Simulation summary

At the GGA-PBEsol level, Co6Ge2Si (P-6) shows an average DOS within approximately ±0.2 eV of the Fermi level of 1.332 states/eV per atom, a spin polarization near EF of -64.68 % and a maximum site-projected spin moment of 0.999 Bohr magnetons. According to WC, Zr2Ni2GeSi3 (Pm) has an average DOS within approximately ±0.2 eV of the Fermi level of 0.571 states/eV per atom. At the LDA level, PtCo3Ge2Si2 (Pm) (remark: doubtful: the average over energy may be far from the value at the Fermi level itself, and can even change the other way) shows an average DOS within approximately ±0.2 eV of the Fermi level of 0.412 states/eV per atom. According to GGA-PBE, NbZrSnO6 (P3m1) has an average DOS within approximately ±0.2 eV of the Fermi level of 0.302 states/eV per atom. At the GGA-PBEsol level, NiAs-type chromium monotelluride ((0001) in-plane biaxial strain of +1%) (remark: not the ground state) shows an average DOS within approximately ±0.2 eV of the Fermi level of 1.197 states/eV per atom, a Fermi-surface average of vF of 3.053 10⁵ m/s and a maximum site-projected spin moment of 3.656 Bohr magnetons. When unstrained CrTe (NiAs type, P63/mmc) is measured, the ordered moment is 2.45 μB (for Cr). At the LDA level, Au3 Co3 In1 Sn1 (Pmm2, orthorhombic) shows an average DOS within approximately ±0.2 eV of the Fermi level of 0.845 states/eV per atom, a spin polarization near EF of -52.53 % and a maximum site-projected spin moment of 1.799 Bohr magnetons. At the optB88-vdW level, Cu1 K1 Mo1 N2 (P-4m2, tetragonal) (remark: doubtful) shows an average DOS within approximately ±0.2 eV of the Fermi level of 0.574 states/eV per atom. According to GGA-PBEsol, Mo1 Nb1 O5 (Amm2, orthorhombic) ((001) in-plane biaxial strain of +1.2%) has an average DOS within approximately ±0.2 eV of the Fermi level of 0.299 states/eV per atom, a spin polarization near EF of 33.65 %, a maximum site-projected spin moment of 0.287 Bohr magnetons, an E_strain of 5.195 meV/atom and a ⟨σ∥⟩ (tension positive) of 5.202 GPa. According to GGA-PBEsol, Co3 Fe1 (C2/m, monoclinic) has an average DOS within approximately ±0.2 eV of the Fermi level of 0.949 states/eV per atom, a Fermi-surface average of vF of 3.003 10⁵ m/s, a spin polarization near EF of -54.84 % and a maximum site-projected spin moment of 2.440 Bohr magnetons. At the PBEsol+D3(BJ) level, C1 Ge1 Pb1 S1 (P3m1, trigonal) ((0001) in-plane biaxial strain of -0.5%) (remark: doubtful) shows an average DOS within approximately ±0.2 eV of the Fermi level of 0.102 states/eV per atom. At the AM05 level, Mo1 N2 Zr1 (P4/mmm, tetragonal) (lattice parameters set to HfZrN2 values) shows an average DOS within approximately ±0.2 eV of the Fermi level of 0.702 states/eV per atom and a Fermi-surface average of vF of 4.845 10⁵ m/s. At the GGA-PBEsol level, Hf4BNS2 (P-3m1) (on the lattice of Ti4BNS2) (remark: doubtful) shows an average DOS within approximately ±0.2 eV of the Fermi level of 0.102 states/eV per atom.